aqueous [WO2F2(OH)2]³⁻, octahedral, doublet / ωB97M-V/SMD//B3LYP-D4 with no outer waters / HOMO energy: -5.518 eV / LUMO energy (may be a diffuse state): 1.150 eV / continuum solvation energy: -1959.9 kJ/mol / dipole moment (about the center of mass): 5.14 D